First-principles data

crystal & system & method & remark & Hf Bader charge [e] & total net charge on the ligands (Bader) [e] & Hf atom outward displacement [Å] & shortest hafnium–surface bond length [Å] & number of unbroken bonds between the Hf atom and the surface \\
\hline
am-HfO2 with 6.7 F per nm² of surface & top Hf atom (originally bonded to 5 F and 1 O) carrying 3 NMe2 (the surface has 3 F fewer), 1.19 nm² cell & r2SCAN+rVV10 & one patch of a glass that a learned potential made; the surface is metastable, as it has a lower form & 2.63 & -1.72 & 0.22 & 2.02 & 3 \\